In-Ga-O in the amorphous phase (In:Ga at. ratio 1:1), O atom (bonded to 2 In and 1 Ga; 2.87 Å from the defect) at an O vacancy with one H 2.6 Å away (charge -1; as H on metal; the missing O was bonded to 2 In and 1 Ga; the metals nearest to the vacant site are Ga at 1.6 Å, In at 1.9 Å, In at 2.0 Å, Ga at 3.6 Å and In at 3.7 Å) by r2SCAN meta-GGA (remark: not checked against measurements; a learned potential made the glass; metals trap two of the electrons, and in HSE06 such forms are almost never as stable as charge +1; without the cell's charged background, about 0.2 eV higher per unit of positive charge; with the core hole its sign may differ) => ΔEB(O 1s, initial state) with respect to the pristine-film O average -0.01 eV, O 1s binding energy shift in the initial-state approximation, relative to the same atom without the defect -0.12 eV
amorphous In-Zn oxide (In:Zn = 5:1), O atom (bonded to 3 In and 1 Zn; to 3 In without the defect; 3.03 Å from the defect) at an O vacancy holding one H (charge +1; as H on metal; the missing O was bonded to 4 In; nearest metals In at 2.0 Å, In at 2.4 Å, In at 2.5 Å, In at 2.7 Å and Zn at 3.1 Å) by r2SCAN meta-GGA (remark: not checked against measurements; a learned potential made the glass; without the cell's charged background, about 0.2 eV higher per unit of positive charge; with the core hole its sign may differ) => ΔEB(O 1s, initial state) with respect to the pristine-film O average 0.04 eV, O 1s binding energy shift in the initial-state approximation, relative to the same atom without the defect 0.26 eV